DFT results

K4TeSe (P4/mmm)
functional: r2SCAN
ΔH$_f$: -1.25 eV per atom

Cu$_3$W (No. 25)
functional: MACE-MPA-0 (machine-learned potential)
ΔH$_f$: 0.33 eV per atom

MoAgPt (I4mm)
functional: PET-OMAD-S (machine-learned potential)
ΔH$_f$: 0.01 eV per atom

TiZr$_2$Se$_3$H$_3$I$_3$ (No. 8)
functional: r2SCAN+D3(BJ)
ΔH$_f$: -1.12 eV per atom

Ga$_2$Zn$_2$O$_5$ (No. 160)
functional: SCAN
remark: doubtful: it includes the strain energy of another functional's geometry
ΔH$_f$: -1.86 eV per atom

SnAg$_4$ (No. 12)
functional: LDA
remark: doubtful: it includes the strain energy of another functional's geometry
ΔH$_f$: 0.00 eV per atom

Au$_2$Nb (No. 139)
functional: HSE06
remark: doubtful: it includes the strain energy of another functional's geometry
ΔH$_f$: 0.00 eV per atom

NiNb$_5$ (No. 123)
functional: SevenNet-l3i5 (machine-learned potential)
ΔH$_f$: -0.03 eV per atom

Au$_2$LiCsF$_8$ (No. 44)
functional: PBEsol
ΔH$_f$: -1.69 eV per atom

Cu$_2$ScYO$_2$Te$_2$ (No. 99)
functional: r2SCAN+D3(BJ)-ATM
ΔH$_f$: -1.95 eV per atom

ZnZr$_6$P$_2$ (No. 189)
functional: PET-OMat-S (machine-learned potential)
ΔH$_f$: -0.74 eV per atom

VSiO$_2$ (No. 166)
functional: r2SCAN
ΔH$_f$: -1.82 eV per atom

ZnBaSi$_2$N$_4$ (No. 82)
functional: r2SCAN
ΔH$_f$: -0.88 eV per atom

HgMg$_3$S$_2$Se$_2$ (No. 25)
functional: mBEEF
ΔH$_f$: -1.18 eV per atom

Zn$_3$SSe$_2$ (No. 119)
functional: PET-OMat-S (machine-learned potential)
ΔH$_f$: -0.74 eV per atom

Li$_2$CaBaP$_2$ (No. 164)
functional: PBEsol
ΔH$_f$: -1.00 eV per atom

ordered RbTa0.5Nb0.5O3 (Imm2)
functional: MACE-MPA-0 (machine-learned potential)
ΔH$_f$: -2.62 eV per atom

AgGaTe2 (R-3m)
functional: HSE06
ΔH$_f$: -0.17 eV per atom
experiment: AgGaTe2 (I-42d): formation enthalpy = -0.3633 eV/atom

HfZr3CN3 (P3m1)
functional: r2SCAN+SOC
ΔH$_f$: -1.63 eV per atom

Cu3Au-type InPt$_3$
functional: HSE06
ΔH$_f$: -0.52 eV per atom

TiY$_3$O (No. 221)
functional: PBEsol
ΔH$_f$: -1.08 eV per atom

Ta$_5$Sc (No. 189)
functional: vdW-DF
ΔH$_f$: 0.28 eV per atom

PbZnAsSb (No. 9)
functional: PET-MAD-S 1.6 (machine-learned potential)
ΔH$_f$: -0.07 eV per atom

AgPdSr$_2$P$_2$ (No. 187)
functional: HSE06
remark: doubtful: it includes the strain energy of another functional's geometry
ΔH$_f$: -0.96 eV per atom